Computed values

- fluorinated anatase TiO2(101), with 5.2 terminal F and 5.2 bridging F per nm², after adsorbing 0.9 HF per nm², 1.16 nm² cell: RPBE//r2SCAN+rVV10 modification-induced vacuum level shift, measured against the potential deep inside the slab -0.04 eV
- bare SrO-terminated tetragonal SrTiO3(001) after adsorption of 9.9 HCl per nm², 1.21 nm² cell: HSE06//r2SCAN+rVV10 (remark: a rebuilt layer, which a real surface needn't reach) modification-induced vacuum level shift, measured against the potential deep inside the slab 4.50 eV